Computed values

Within PBEsol, Cs1 F2 Li1 [C2/c] is found to have a hole self-trapping energy from the ab initio polaron equations of 1.29 eV, a self-trapped hole level depth from the polaron equations of 2.89 eV, an RMS localisation radius of the STH of 1.1 Å and a hole-polaron maximum atomic displacement Δτ_max of 0.33 Å.